Simulation summary

formula, case, theory, remark, average electrostatic potential at the atoms of layer 5 relative to those of layer 4 (layers numbered from the bottom) [mV], Δne transferred upwards from layer 4 to layer 5 [×10¹² cm⁻²], average electrostatic potential at the atoms of layer 6 relative to those of layer 5 (layers numbered from the bottom) [mV], Δne transferred upwards from layer 5 to layer 6 [×10¹² cm⁻²]
a 6-layer stack of WS2 in AbA CaC BcB CaC AbA BcB stacking, "sites lettered from the bottom, anions in capitals", r²SCAN+rVV10, not checked against measurements, -55.3, 1.69, -60.4, 1.70
6L MoS₂ with AbA-BcB-CaC-AbA-CaC-AbA stacking, "stacking order: bottom → top, anions: uppercase", r²SCAN+rVV10, not checked against measurements, 53.6, -1.79, -61.4, 1.84